DFT results

Q: What does GGA-PBE give for CaPbSe₂ (space group P4/mmm, no. 123) (remark: doubtful)?
A: The E_mix (ref. CaSe and PbSe, both Fm3̄m) is 9.247 meV per atom.